formula; symmetry; functional; average volume per atom [Å³ per atom]
orthorhombic SnGeO₄; Cmmm; SevenNet-l3i5 (machine-learned potential); 11.2